Calculated properties

clean TiN(100), reaction [CH3O3S]* + MoCl5 → Cl* + [CH3O3S]MoCl4* at a full inhibitor layer of methanesulfonic acid (bound by MeSO3H → CH3SO3* + ½ H2; 5.6 per nm²), 1.78 nm² cell, gas at 10 Pa by transition-state theory on r2SCAN+rVV10 (remark: not checked against measurements; from a constrained structure, not a true saddle; the adsorbed precursor is ionized, so this holds only at about one per cell; the final products' energy is unknown; with estimated vibrations) => log10 of the net rate per site in s⁻¹, ignoring competing reactions (250 °C) -35.5, log10 of the net rate per site in s⁻¹, ignoring competing reactions (400 °C) -28.1, log10 of the net rate per site in s⁻¹, ignoring competing reactions (550 °C) -23.3
amorphous HfO₂ with 6.7 OH per 100 Å² of surface, reaction O-H* + InCp → O-In* + CpH (InCp = (cyclopentadienyl)indium), 1.19 nm² cell, gas at 10 Pa by transition-state theory on r2SCAN+rVV10 (remark: this method missed its lab check on sticking probabilities; one patch of a glass that a learned potential made) => log10 of the net rate per site in s⁻¹, ignoring competing reactions (150 °C) 1.9, log10 of the net rate per site in s⁻¹, ignoring competing reactions (250 °C) 1.5, log10 of the net rate per site in s⁻¹, ignoring competing reactions (350 °C) 1.3, log10 of the net rate per site in s⁻¹, ignoring competing reactions (450 °C) 1.2
bare Ru(0001) surface, reaction [C4H10O3P]H* + HfCl4 → [C4H10O3P]HfCl3* + HCl at a full inhibitor layer of butylphosphonic acid (bound by BuPO3H2 → PC4H10O3* + ½ H2; 5.7 per nm²), less one molecule per cell,, 1.57 nm² cell, gas at 10 Pa by transition-state theory on rev-vdW-DF2//r2SCAN+rVV10 (remark: not checked against measurements; a higher saddle may lie on the way; from a constrained structure, not a true saddle; the reference layer relaxed to a lower form; the top may be a constrained point on the way into the layer; with estimated vibrations) => log10 of the net rate per site in s⁻¹, ignoring competing reactions (150 °C) -14.0, log10 of the net rate per site in s⁻¹, ignoring competing reactions (250 °C) -11.3, log10 of the net rate per site in s⁻¹, ignoring competing reactions (350 °C) -9.5
dried non-crystalline SiO₂ featuring exposed, strained Si sites and free OH groups at an areal density of 1.4 nm⁻², bis(ethylcyclopentadienyl)ruthenium adsorbed on a full inhibitor layer of aniline (bound by aniline → C6H6N* + H*; 1.4 per nm²), 1.45 nm² cell, gas at 10 Pa by transition-state theory on optB88-vdW//r2SCAN+rVV10 (remark: not checked against measurements; one patch of a glass that a learned potential made; the slab has a lower form; with estimated vibrations) => log10 of the equilibrium fractional coverage by the intact molecule, ignoring reactions (250 °C) -3.4
bare W(110) surface, reaction Hf(NMe2)4 → Hf(NMe2)3* + NMe2* (Hf(NMe2)4 = tetrakis(dimethylamido)hafnium) at a full inhibitor layer of CF3C2H4SH (bound by CF3C2H4SH → C3H4SF3* + ½ H2; 6.1 per nm²), 1.48 nm² cell, gas at 10 Pa by transition-state theory on rev-vdW-DF2//r2SCAN+rVV10 (remark: not checked against measurements; a surface atom is drawn up, over an unknown barrier; from a constrained structure, not a true saddle; with estimated vibrations) => log10 of the rate constant of the reaction from the adsorbed state in s⁻¹ (250 °C) -85.7